DFT results

r²SCAN on HSE06 geometries predicts that a nearest-neighbor V_Ga–V_N pair in wurtzite GaN (charge +3, spin 3/2, about Cs symmetry, nucleus: Ga with 4 N at 1.93 to 1.94 Å, 1.93 Å from the atom with the most spin) (remark: a state with opposed spins is lower; the ground state is unsure) has a quadrupole coupling eQVzz/h of ⁶⁹Ga of -5.90 MHz and a net spin on the atom (in its Voronoi cell) of -0.006 electrons.

r²SCAN on HSE06 geometries gives a nearest-neighbor Li_Zn–N_O pair in InGaZnO4 [P2/m, monoclinic] (Ga and Zn ordered in rows, charge -1, spin 1/2, on the O site with 2 Ga and 2 Zn at a mean 2.03 Å, about Cs symmetry, nucleus: Ga with 4 O at 1.88 to 2.09 Å and 1 N at 1.90 Å, 1.9 Å from the atom with the most spin, mean of 2 alike) a quadrupole coupling eQVzz/h of ⁶⁹Ga of -21.6 MHz and a net spin on the atom (in its Voronoi cell) of -0.009 electrons.

DD-PBE0 on HSE06 geometries predicts that Ni_Ga in beta-Ga2O3 [C2/m, monoclinic] (charge -1, spin 1, on the Ga site with 6 O at a mean 2.00 Å, about Cs symmetry, nucleus: Ga with 6 O at 1.90 to 2.12 Å, 3.02 Å from the atom with the most spin, mean of 2 alike) has a quadrupole coupling eQVzz/h of ⁶⁹Ga of -8.21 MHz and a net spin on the atom (in its Voronoi cell) of 0.000 electrons.